DFT results

Compound & Space group & System & experiment & Method & Remark & Result \\
\hline
trigonal MoPt2Se3Te3 & P3m1, #156 & - & - & r²SCAN+rVV10 & - & formation energy -0.30 eV/atom \\
BeCd6S7 & R3m & - & - & HSE06 & - & volume 23.9 Å³/atom \\
orthorhombic ordered Zr2Al0.5In0.5 & Pmmn, #59 & - & - & HSE06 & - & calculated band gap 0.00 eV \\
trigonal PdNi2InSb & P3m1, #156 & - & - & PET-OMat-S (machine-learned potential) & - & elastic constant C44 44.43 GPa; Poisson's ratio (Hill average) 0.343; longitudinal speed of sound in a polycrystal 4.392 km/s; transverse speed of sound in a polycrystal 2.149 km/s; elastic Debye temperature 280.2 K \\
orthorhombic ordered In0.8Al0.2P0.2As0.8 & Imm2, #44 & - & - & HSE06 & - & calculated band gap 0.87 eV \\
tetragonal Ba2Au3Pb4As & P-4m2, #115 & in the unit cell of Ba2Au3Sn4As & - & HISS & - & density of states within about 0.2 eV of the Fermi level 0.326 states/eV per atom \\
hexagonal Zr3Pd2NiAl3 & P-62m, #189 & uniaxial [11-20] strain of -0.5% & - & r2SCAN & - & mean transverse strain 0.183 % \\
GeBi6Te10 & R-3m & - & - & rev-vdW-DF2 & - & mean electron effective mass 0.11 m_e \\
rhombohedral Rb2K2CdBi2 & R-3m, #166 & - & - & PBEsol & - & volume 47.8 Å³/atom \\
orthorhombic Ti2MoN3 & Immm, #71 & - & - & r2SCAN & - & lattice constant a 2.980 Å; lattice constant b 4.262 Å; lattice constant c 9.168 Å; density 6.665 g/cm³; mean distance to the nearest neighbour 2.103 Å; shortest distance from N to its first shell of neighbours 2.079 Å \\
9R-BaSiO3 & - & (0001) in-plane biaxial strain of -0.75% & - & PBEsol & - & hole mass (harmonic mean over directions) 1.897 m_e; energy relative to the unstrained cell 1.754 meV/atom; mean in-plane stress, positive in tension -2.810 GPa \\
tetragonal ordered In2CS0.5Se0.5 & I-4, #82 & - & - & PBEsol & - & lowest optical phonon at the zone centre (negative if imaginary) 65.50 cm⁻¹ \\
triclinic Sn3Ge3SeS3Te2 & P1, #1 & ordering with P1 symmetry, 50% of pairs unlike & - & r2SCAN & doubtful: it includes the strain energy of another functional's geometry & energy relative to the Cm order -0.662 meV/atom \\
tetragonal NiMn & P4/mmm, #123 & - & NiMn (L1_0, P4/mmm): band gap 0 eV (a metal, no gap) & LDA & - & calculated band gap 0.00 eV \\
hexagonal Nb4HgC2As & P-6m2, #187 & - & - & LDA & doubtful: it includes the strain energy of another functional's geometry & formation energy -0.61 eV/atom \\
monoclinic BaTa2Se2S4 & Cm, #8 & - & - & HSE06 & - & calculated band gap 1.75 eV \\